When diamond(111), with one H on each top C atom, after replacing 1.1 H per nm² by Cl (0.88 nm² cell) is calculated with RPBE//r²SCAN+rVV10 (remark: r2SCAN+rVV10 missed its lab check on level shifts), the shift of the vacuum level from the unmodified surface (against the potential deep in the slab) is 0.45 eV. When initially bare Cu2O(111), after replacing 2.4 O per nm² by 2 Cl each (1.24 nm² cell) is calculated with HSE06//r²SCAN+rVV10 (remark: a rebuilt layer, which a real surface needn't reach; its electronic state is in doubt), the shift of the vacuum level from the unmodified surface (against the potential deep in the slab) is 0.80 eV.